Calculated properties

Mo4AlSnC2 (P-6m2)
functional: DFT-LDA
DOS near EF (about ±0.2 eV): 0.664 states/eV per atom

ZrAu₃ (P6₃/mmc)
functional: HSE
DOS near EF (about ±0.2 eV): 0.535 states/eV per atom

Fe₃Cu₃Sb₂As (P-6)
functional: optB88-vdW
remark: not the ground state
DOS near EF (about ±0.2 eV): 0.672 states/eV per atom
spin polarization ratio near the Fermi energy: -32.78 %
maximum spin magnetic moment on a single atom: 2.538 μB

Sr₂Au (Pnnm)
functional: r²SCAN
DOS near EF (about ±0.2 eV): 0.590 states/eV per atom

bismuth monotelluride (Fm-3m)
functional: HSE
DOS near EF (about ±0.2 eV): 0.785 states/eV per atom
average vF: 12.36 10⁵ m/s

Cu₂Ag (Cmcm), on the lattice of Cu2In
functional: r2SCAN+SOC
DOS near EF (about ±0.2 eV): 0.309 states/eV per atom

PtH₂Br₂ (Cmmm)
functional: rVV10
DOS near EF (about ±0.2 eV): 0.213 states/eV per atom
Voigt–Reuss–Hill shear modulus: 8.87 GPa
VRH-averaged elastic modulus E: 24.03 GPa
Voigt-Reuss-Hill Poisson ratio ν_VRH: 0.354

Y2NiMg (P4/mmm), on the lattice of Y2NiZn
functional: rMS-RPBEl
DOS near EF (about ±0.2 eV): 0.662 states/eV per atom

Fe₇Ga (I4/mmm), +1.5% biaxial strain in the (110) plane
functional: AM05
DOS near EF (about ±0.2 eV): 0.724 states/eV per atom
spin polarization ratio near the Fermi energy: -28.39 %
maximum spin magnetic moment on a single atom: 2.431 μB

IrAg₅ (Cmmm)
functional: N12
DOS near EF (about ±0.2 eV): 0.474 states/eV per atom

ScIr₂In (Fm-3m)
functional: r2SCAN+rVV10
DOS near EF (about ±0.2 eV): 0.170 states/eV per atom
average vF: 4.463 10⁵ m/s

WCo5 (P-62m)
functional: HISS
remark: doubtful: the cell isn't fully relaxed
DOS near EF (about ±0.2 eV): 0.407 states/eV per atom
spin polarization ratio near the Fermi energy: -39.87 %
maximum spin magnetic moment on a single atom: 2.076 μB

Ga₄AlN₄As (I-4m2)
functional: HSE
DOS near EF (about ±0.2 eV): 0.052 states/eV per atom
Voigt–Reuss–Hill shear modulus: 76.57 GPa
VRH-averaged elastic modulus E: 197.9 GPa
elastic modulus C11: 265.7 GPa
elastic modulus C12: 99.25 GPa
elastic modulus C13: 127.8 GPa

RuNiZn₂ (P4/mmm)
functional: GGA-PBEsol
DOS near EF (about ±0.2 eV): 0.955 states/eV per atom
average vF: 3.087 10⁵ m/s
Voigt–Reuss–Hill shear modulus: 48.17 GPa
VRH-averaged elastic modulus E: 133.3 GPa
elastic modulus C11: 202.6 GPa
elastic modulus C12: 197.2 GPa

BaAg₃In (I4mm)
functional: r²SCAN
DOS near EF (about ±0.2 eV): 0.442 states/eV per atom

Ba2N2F (C2/c), -2% biaxial strain in the (001) plane
functional: r2SCAN+SOC
DOS near EF (about ±0.2 eV): 0.352 states/eV per atom